Computed values

According to DFT-r2SCAN, Pt6MnNb in #123 has a density of electronic states at ε_F of 0.48 per eV per atom.
At the DFT-r2SCAN level, La3Ni8Sn in R3m shows a ρλ figure of merit along the worst transport axis of 30.5 ×10⁻¹⁶ Ω m² and a spin polarization of the current of 8 %.